Relaxed structures from a DFT study of CH3CCH2 adsorbed on Al-terminated NiAl(100)

They can include metastable forms and reference structures, such as a clean host or a free molecule. Learned potentials proposed many of the starting structures, and made any amorphous part.

A slab (Al48C3H5Ni36), relaxed in rev-vdW-DF2 with the first 48 atoms held:
92
Lattice="10.3862 0 0 -3.9947 9.5872 0 0 0 25" pbc="T T F"
Al 1.997 0.4 6
Al 5.992 1.198 6
Al -0.399 1.997 6
Al 3.595 2.796 6
Al 7.59 3.595 6
Al 1.198 4.394 6
Al 5.193 5.193 6
Al -1.198 5.992 6
Al 2.796 6.791 6
Al 6.791 7.59 6
Al 0.399 8.389 6
Al 4.394 9.188 6
Ni 0 0 7.44
Ni 3.995 0.799 7.44
Ni 7.989 1.598 7.44
Ni 1.598 2.397 7.44
Ni 5.593 3.196 7.44
Ni -0.799 3.995 7.44
Ni 3.196 4.794 7.44
Ni 7.19 5.593 7.44
Ni 0.799 6.392 7.44
Ni 4.794 7.19 7.44
Ni -1.598 7.989 7.44
Ni 2.397 8.788 7.44
Al 1.997 0.4 8.881
Al 5.992 1.198 8.881
Al -0.399 1.997 8.881
Al 3.595 2.796 8.881
Al 7.59 3.595 8.881
Al 1.198 4.394 8.881
Al 5.193 5.193 8.881
Al -1.198 5.992 8.881
Al 2.796 6.791 8.881
Al 6.791 7.59 8.881
Al 0.399 8.389 8.881
Al 4.394 9.188 8.881
Ni 0 0 10.321
Ni 3.995 0.799 10.321
Ni 7.989 1.598 10.321
Ni 1.598 2.397 10.321
Ni 5.593 3.196 10.321
Ni -0.799 3.995 10.321
Ni 3.196 4.794 10.321
Ni 7.19 5.593 10.321
Ni 0.799 6.392 10.321
Ni 4.794 7.19 10.321
Ni -1.598 7.989 10.321
Ni 2.397 8.788 10.321
Al 0.412 8.356 11.749
Al 1.954 0.401 11.765
Al 6.027 1.199 11.75
Al -0.435 1.998 11.794
Al 3.577 2.835 11.765
Al 7.561 3.573 11.786
Al 1.184 4.426 11.793
Al 5.187 5.157 11.78
Al -1.19 6.027 11.786
Al 2.81 6.751 11.789
Al 6.822 7.609 11.781
Al 4.437 9.19 11.79
Ni 3.985 0.805 12.976
Ni 1.569 2.415 13.191
Ni -0.879 4.048 13.21
Ni 7.192 5.591 13.223
Ni 4.868 7.141 13.181
Ni 2.439 8.76 13.171
Ni 5.526 3.1 13.329
Ni -1.536 8.086 13.328
Ni 0.041 0.039 13.372
Ni 7.952 1.545 13.382
Ni 3.174 4.744 13.37
Ni 0.833 6.443 13.379
Al 5.894 1.084 14.604
Al -0.409 2.07 14.63
Al 7.541 3.593 14.625
Al 1.128 4.374 14.63
Al 5.214 5.166 14.621
Al -1.215 6.037 14.625
Al 2.88 6.81 14.642
Al 6.824 7.58 14.621
Al 0.468 8.519 14.598
Al 4.41 9.102 14.643
Al 2.057 0.482 14.709
Al 3.541 2.713 14.709
C 3.304 1.262 16.14
C 4.586 0.409 16.24
H 0.441 9.058 16.838
H 5.375 0.886 16.877
H 1.825 2.239 17.435
C 2.74 1.627 17.509
H 2.487 0.725 18.097
H 3.474 2.2 18.108

A slab (Al48C3H5Ni36), relaxed in rev-vdW-DF2 with the first 48 atoms held:
92
Lattice="10.3862 0 0 -3.9947 9.5872 0 0 0 25" pbc="T T F"
Al 1.997 0.4 6
Al 5.992 1.198 6
Al -0.399 1.997 6
Al 3.595 2.796 6
Al 7.59 3.595 6
Al 1.198 4.394 6
Al 5.193 5.193 6
Al -1.198 5.992 6
Al 2.796 6.791 6
Al 6.791 7.59 6
Al 0.399 8.389 6
Al 4.394 9.188 6
Ni 0 0 7.44
Ni 3.995 0.799 7.44
Ni 7.989 1.598 7.44
Ni 1.598 2.397 7.44
Ni 5.593 3.196 7.44
Ni -0.799 3.995 7.44
Ni 3.196 4.794 7.44
Ni 7.19 5.593 7.44
Ni 0.799 6.392 7.44
Ni 4.794 7.19 7.44
Ni -1.598 7.989 7.44
Ni 2.397 8.788 7.44
Al 1.997 0.4 8.881
Al 5.992 1.198 8.881
Al -0.399 1.997 8.881
Al 3.595 2.796 8.881
Al 7.59 3.595 8.881
Al 1.198 4.394 8.881
Al 5.193 5.193 8.881
Al -1.198 5.992 8.881
Al 2.796 6.791 8.881
Al 6.791 7.59 8.881
Al 0.399 8.389 8.881
Al 4.394 9.188 8.881
Ni 0 0 10.321
Ni 3.995 0.799 10.321
Ni 7.989 1.598 10.321
Ni 1.598 2.397 10.321
Ni 5.593 3.196 10.321
Ni -0.799 3.995 10.321
Ni 3.196 4.794 10.321
Ni 7.19 5.593 10.321
Ni 0.799 6.392 10.321
Ni 4.794 7.19 10.321
Ni -1.598 7.989 10.321
Ni 2.397 8.788 10.321
Al -0.412 2.03 11.75
Al 4.359 9.187 11.749
Al 2.041 0.398 11.765
Al 5.949 1.196 11.79
Al 3.564 2.777 11.78
Al 7.576 3.636 11.79
Al 1.19 4.359 11.786
Al 5.199 5.229 11.78
Al -1.184 5.96 11.793
Al 2.825 6.812 11.786
Al 6.809 7.551 11.765
Al 0.435 8.388 11.793
Ni -3.985 9.581 12.976
Ni 7.947 1.626 13.171
Ni 5.518 3.246 13.18
Ni 3.194 4.795 13.223
Ni 0.879 6.338 13.21
Ni -1.57 7.971 13.192
Ni 1.535 2.299 13.328
Ni 4.86 7.286 13.329
Ni 3.955 0.76 13.371
Ni -0.834 3.941 13.381
Ni 7.212 5.644 13.371
Ni 2.432 8.841 13.38
Al 5.977 1.284 14.642
Al -0.468 1.865 14.602
Al 3.562 2.805 14.621
Al 7.505 3.577 14.642
Al 1.215 4.348 14.625
Al 5.172 5.22 14.621
Al -1.128 6.012 14.631
Al 2.845 6.794 14.625
Al 0.408 8.316 14.631
Al 4.489 9.302 14.6
Al 1.939 0.318 14.71
Al 6.845 7.676 14.71
C -3.304 9.128 16.142
C 9.795 0.395 16.24
H -0.45 1.317 16.863
H 4.998 9.491 16.851
H -1.83 8.149 17.439
C -2.747 8.758 17.512
H 1.495 0.072 18.106
H 6.905 8.179 18.105

A slab (Al48C3H5Ni36), relaxed in rev-vdW-DF2 with the first 48 atoms held:
92
Lattice="10.3862 0 0 -3.9947 9.5872 0 0 0 25" pbc="T T F"
Al 1.997 0.4 6
Al 5.992 1.198 6
Al -0.399 1.997 6
Al 3.595 2.796 6
Al 7.59 3.595 6
Al 1.198 4.394 6
Al 5.193 5.193 6
Al -1.198 5.992 6
Al 2.796 6.791 6
Al 6.791 7.59 6
Al 0.399 8.389 6
Al 4.394 9.188 6
Ni 0 0 7.44
Ni 3.995 0.799 7.44
Ni 7.989 1.598 7.44
Ni 1.598 2.397 7.44
Ni 5.593 3.196 7.44
Ni -0.799 3.995 7.44
Ni 3.196 4.794 7.44
Ni 7.19 5.593 7.44
Ni 0.799 6.392 7.44
Ni 4.794 7.19 7.44
Ni -1.598 7.989 7.44
Ni 2.397 8.788 7.44
Al 1.997 0.4 8.881
Al 5.992 1.198 8.881
Al -0.399 1.997 8.881
Al 3.595 2.796 8.881
Al 7.59 3.595 8.881
Al 1.198 4.394 8.881
Al 5.193 5.193 8.881
Al -1.198 5.992 8.881
Al 2.796 6.791 8.881
Al 6.791 7.59 8.881
Al 0.399 8.389 8.881
Al 4.394 9.188 8.881
Ni 0 0 10.321
Ni 3.995 0.799 10.321
Ni 7.989 1.598 10.321
Ni 1.598 2.397 10.321
Ni 5.593 3.196 10.321
Ni -0.799 3.995 10.321
Ni 3.196 4.794 10.321
Ni 7.19 5.593 10.321
Ni 0.799 6.392 10.321
Ni 4.794 7.19 10.321
Ni -1.598 7.989 10.321
Ni 2.397 8.788 10.321
Al 2.026 0.395 11.732
Al 5.997 1.217 11.759
Al -0.41 2.01 11.773
Al 3.563 2.798 11.762
Al 7.592 3.628 11.805
Al 1.168 4.374 11.787
Al 5.198 5.228 11.779
Al -1.193 5.943 11.808
Al 2.814 6.808 11.774
Al 6.809 7.549 11.774
Al 0.406 8.379 11.779
Al 4.38 9.192 11.767
Ni -3.959 9.559 13.049
Ni 4.035 0.818 13.199
Ni 7.988 1.602 13.207
Ni 5.518 3.261 13.198
Ni 3.168 4.794 13.202
Ni 0.854 6.383 13.219
Ni 1.527 2.357 13.306
Ni 4.84 7.28 13.291
Ni -1.598 7.924 13.272
Ni 2.406 8.835 13.29
Ni -0.801 3.825 13.447
Ni 7.179 5.643 13.41
Al 2.054 0.366 14.492
Al 5.97 1.27 14.605
Al 3.562 2.796 14.603
Al 7.509 3.557 14.632
Al 1.219 4.39 14.636
Al 5.131 5.234 14.613
Al -1.132 5.943 14.624
Al 2.824 6.797 14.612
Al 0.408 8.382 14.615
Al 4.352 9.23 14.702
Al -0.401 1.753 14.79
Al 6.802 7.701 14.76
C 9.492 0.337 16.221
C 6.482 8.754 16.49
H -2.972 9.083 16.997
H 6.011 8.048 17.207
H 8.118 1.663 17.316
C 8.872 0.878 17.505
H 8.375 0.074 18.081
H 9.641 1.314 18.17
